DFT results

With HISS, we obtain for AuBaGa(001) (space group #198) (6.9 Å film) an ionisation energy of 2.87 eV.
With HSE06+D3, we obtain for a sheet of TiSnPt2Se8 (space group Cm) (1 layer) an ionisation energy of 5.81 eV.
With r2SCAN, we obtain for P substituting for N (PN) (site 3 of 8) in ordered Ga0.25Al0.75BN2 (space group #8) (1 in 16) a ΔE_sub of 7.41 eV.
With r2SCAN, we obtain for a (001) film of MoRu6 (about 12 Å thick ({210} on the underlying cubic axes)) an electronic density of states near the Fermi level (within about 0.2 eV) of 1.102 states/eV per atom.
With r2SCAN, we obtain for La6ZnBi2 (space group P-62m) an electronic density of states near the Fermi level (within about 0.4 eV) of 1.264 states/eV per atom.
Calculations on P substituting for C (PC) in MAX-phase CGaTi2 (1 in 8) with r2SCAN yield an electronic density of states near the Fermi level (within about 0.4 eV) of 0.389 states/eV per atom.
Calculations on ordered Al0.5Ga0.5P0.25As0.5Sb0.25 (space group #1) with SCAN yield a m_e* of 0.15 m_e.
With MACE-MPA-0 (machine-learned potential), we obtain for C2In2TaTi3 (space group #156) a minimum optical phonon frequency ω_min at the Γ point (imaginary modes negative) of 57.88 1/cm.